DFT results

Formula & Symmetry & System & Functional & Remark & Result \\
\hline
silicon dangling bond with three carbon back bonds near the interface between SiO$_2$ and the polar surfaces of 4H-SiC & - & 0.8 Å into the 4H-SiC from interface 1, the Si face, (0001), of 4H-SiC against SiO2, total charge 0, reaction: Si• + HF → Si-F + H & LC-ωPBE & one path at one site in one model; the released atom ends up bonded, not free; more than one step, with one saddle converged; not checked against measurements & energy of the transition state relative to the neutral dangling bond alone and HF in the gas 1.17 eV \\
vacuum-separated HfO$_2$ (001) slab containing 8 cation layers and constructed from the monoclinic structure (space group P21/c) & - & 2 O removed per 26 Å² of each surface, with 2 F added in place of each & PBEsol on r²SCAN+rVV10 geometries & not checked against measurements & surface energy (mean of both faces, relative to the crystal and free HF and H2O at 0 K) -0.90 J/m2; energy relative to the bulk monoclinic (P21/c) phase and free HF and H2O at 0 K -184.3 meV per cation; energy change from the bare film (per O replaced by 2 F, taking up HF and giving off H2O, negative if favorable) -2.137 eV; magnitude of the difference between its faces' vacuum levels 0.00 eV \\
germanium dangling bond backed by three germanium atoms near the interface between nitrided GeO$_2$ and (001) germanium & - & 0.9 Å into the Ge from interface 2, total charge 0, reaction: Ge• + H2 → Ge-H + H & LC-ωPBE & one path at one site in one model; the released atom ends up bonded, not free; not checked against measurements & energy of the initial state relative to the neutral dangling bond alone and H2 in the gas 0.05 eV; energy of the transition state relative to the neutral dangling bond alone and H2 in the gas 1.52 eV; energy of the final state relative to the neutral dangling bond alone and H2 in the gas 0.74 eV; reaction energy from separated reactants to separated products 1.38 eV \\
EtI adsorbed on bare RuO2(110) & - & coverage 0.85 per nm², intact & vdW-DF2 & the same calculation in r2SCAN+rVV10 missed its lab check & adsorption energy (negative if bound) -1.11 eV \\
second intermediate in the aqueous cleavage of the Si-H bond of Si(OH)2F-H by F⁻ & - & 3 further explicit waters, etchant at 1 mol/L, associative path; at this point: with the bond broken and a new group on the center & B3LYP-D4/C-PCM & - & Si-H distance (bond to the leaving group) 4.405 Å \\
gaseous SnCl(NH2) & - & name: amidochlorotin & CCSD(T)//ωB97X-D3(BJ) & not checked against measurements & vertical ionization energy 9.75 eV; adiabatic ionization energy 9.10 eV; vertical electron affinity 0.46 eV; adiabatic electron affinity 0.84 eV; anion vertical detachment energy 1.43 eV \\
hexagonal La$_2$O$_3$ & P$\bar{3}$m1, no. 164 & Cl dopant on an O site, substitutional 1a site bonded to 6 La and 6 O, mean bond length at the site 2.94 Å, atoms exchanged with the pure elemental phases & DFT-HSE06 & a lower state may be missing; not checked against measurements & formation energy with Fermi level in mid gap 1.13 eV; most stable charge with Fermi level in mid gap 1 e; formation energy with Fermi level at valence band top (charge +1) -1.51 eV \\
surface reaction cyclo[C(CH)CHCHCHCH](ads) → cyclo[C(C)CHCHCHCH](ads) + H(ads) on Rh(111) & - & - & harmonic transition-state theory on RPBE//rev-vdW-DF2 & - & log10 of the forward rate constant in s⁻¹ (200 °C) 7.5; log10 of the forward rate constant in s⁻¹ (300 °C) 8.5; log10 of the forward rate constant in s⁻¹ (400 °C) 9.2; log10 of the backward rate constant in s⁻¹ (300 °C, per site at unit coverages) 8.1 \\